{"formula": "Cs6OCl4", "sg": "R-3c", "xc": "r²SCAN+rVV10", "energy offset between the first and second valence bands [eV]": 0.00}
{"formula": "Na4BaBr6", "sg": "Cmcm", "xc": "r²SCAN+rVV10", "energy offset between the first and second valence bands [eV]": 0.00}
{"formula": "monoclinic BaSeS2", "sg": "C2/c", "xc": "r²SCAN+rVV10", "energy offset between the first and second valence bands [eV]": 0.65}
{"formula": "BaAgBSe3", "sg": "C2/m", "xc": "r²SCAN+rVV10", "energy offset between the first and second valence bands [eV]": 0.05}
{"formula": "Na3HPo", "sg": "Pm-3m", "xc": "r2SCAN meta-GGA", "energy offset between the first and second valence bands [eV]": 1.04}
{"formula": "Zn3BeO4", "sg": "Pmn21", "xc": "r2SCAN meta-GGA", "energy offset between the first and second valence bands [eV]": 0.00}
{"formula": "orthorhombic Tl2BeF4", "sg": "Pnma", "xc": "r2SCAN meta-GGA", "energy offset between the first and second valence bands [eV]": 0.00}
{"formula": "trigonal Rb3Mg2HgCl9", "sg": "P-3m1", "xc": "r²SCAN+rVV10", "energy offset between the first and second valence bands [eV]": 0.00}
{"formula": "tetragonal ordered TlI0.2Br0.8", "sg": "I4/mmm", "xc": "r²SCAN+rVV10", "energy offset between the first and second valence bands [eV]": 0.52}
{"formula": "C4H10Cl2S2Zn", "sg": "P21/c", "xc": "r²SCAN+rVV10", "energy offset between the first and second valence bands [eV]": 0.00}
{"formula": "cubic Ca4Al6WO16", "sg": "I-43m", "xc": "r2SCAN meta-GGA", "energy offset between the first and second valence bands [eV]": 0.15}
{"formula": "triclinic C19H14NP", "sg": "P-1", "xc": "r²SCAN+rVV10", "energy offset between the first and second valence bands [eV]": 0.02}
{"formula": "tetragonal TlZrTaO6", "sg": "P4_2nm", "xc": "r2SCAN meta-GGA", "energy offset between the first and second valence bands [eV]": 0.21}
{"formula": "monoclinic Rb5KH6", "sg": "C2/m", "xc": "r²SCAN+rVV10", "energy offset between the first and second valence bands [eV]": 0.04}
{"formula": "TlLaSe2", "sg": "R-3m", "xc": "r²SCAN+rVV10", "energy offset between the first and second valence bands [eV]": 0.97}
{"formula": "tetragonal Na3CuO3", "sg": "P4_2/mnm", "xc": "r2SCAN meta-GGA", "energy offset between the first and second valence bands [eV]": 0.00}
{"formula": "tetragonal KPdPS4", "sg": "I4/mcm", "xc": "r²SCAN+rVV10", "energy offset between the first and second valence bands [eV]": 0.30}
{"formula": "orthorhombic KMgAuSe2", "sg": "Cmme", "xc": "r²SCAN+rVV10", "energy offset between the first and second valence bands [eV]": 0.00}
{"formula": "monoclinic KCa2YBr8", "sg": "P2/m", "xc": "r²SCAN+rVV10", "energy offset between the first and second valence bands [eV]": 0.09}
{"formula": "alpha-Cs3Sb2Cl9", "sg": "P-3m1", "xc": "r²SCAN+rVV10", "energy offset between the first and second valence bands [eV]": 1.95}
{"formula": "rhombohedral Cs3Zr7BCl20", "sg": "R-3c", "xc": "r²SCAN+rVV10", "energy offset between the first and second valence bands [eV]": 0.00}
{"formula": "C30H22N2S6", "sg": "P-1", "xc": "r²SCAN+rVV10", "energy offset between the first and second valence bands [eV]": 0.71}
{"formula": "NaAsSe3", "sg": "P21", "xc": "r²SCAN+rVV10", "energy offset between the first and second valence bands [eV]": 0.00}
{"formula": "trigonal KNaTeF6", "sg": "P312", "xc": "r2SCAN meta-GGA", "energy offset between the first and second valence bands [eV]": 2.73}
{"formula": "tetragonal K3PtH5", "sg": "P4/mbm", "xc": "r2SCAN meta-GGA", "energy offset between the first and second valence bands [eV]": 0.15}
{"formula": "monoclinic KHoW2O8", "sg": "C2/c", "xc": "r2SCAN meta-GGA", "energy offset between the first and second valence bands [eV]": 0.01}
{"formula": "trigonal Hg2ZnS3", "sg": "P3m1", "xc": "r2SCAN meta-GGA", "energy offset between the first and second valence bands [eV]": 0.00}
{"formula": "monoclinic Rb2Hg2SnTe4", "sg": "C2/m", "xc": "r²SCAN+rVV10", "energy offset between the first and second valence bands [eV]": 0.71}
{"formula": "Na4LiBr5", "sg": "R-3m", "xc": "r²SCAN+rVV10", "energy offset between the first and second valence bands [eV]": 0.00}
{"formula": "Ag3InTiSe4", "sg": "P-43m", "xc": "r²SCAN+rVV10", "energy offset between the first and second valence bands [eV]": 0.00}
{"formula": "monoclinic Rb6HBr3F2", "sg": "C2/m", "xc": "r²SCAN+rVV10", "energy offset between the first and second valence bands [eV]": 1.06}
{"formula": "tungstenite (WS2)", "sg": "P6_3/mmc", "xc": "r²SCAN+rVV10", "energy offset between the first and second valence bands [eV]": 0.63}